Calculated properties

Hf$_8$MnCo$_2$ intermetallic (space group C2/m, #12) was studied in r2SCAN meta-GGA, where its formation enthalpy equals -0.06 eV/atom.

Within r2SCAN meta-GGA, Y3Mg2RhIr2Sn (space group Amm2) is found to have a formation enthalpy of -0.76 eV/atom.

K3CeSm3S8 (space group R-3m) was studied in r²SCAN+rVV10, where its formation enthalpy equals -2.12 eV/atom.

Pt$_3$In intermetallic (space group I4/mmm, #139) was studied in r2SCAN meta-GGA, where its formation enthalpy equals -0.40 eV/atom.

potassium zinc scandium chloride (KZnScCl$_6$) (space group P$\bar{3}$1c, #163) was studied in r²SCAN+rVV10, where its formation enthalpy equals -2.11 eV/atom.

C18H15N3O (space group P21) was studied in r²SCAN+rVV10, where its formation enthalpy equals 0.04 eV/atom.

SrAu$_4$ZnAl$_2$ intermetallic (space group R$\bar{3}$m, #166) was studied in r2SCAN meta-GGA, where its formation enthalpy equals -0.48 eV/atom.

Within r2SCAN meta-GGA, Ba2PuTiO6 (space group Fm-3m) is found to have a formation enthalpy of -3.35 eV/atom.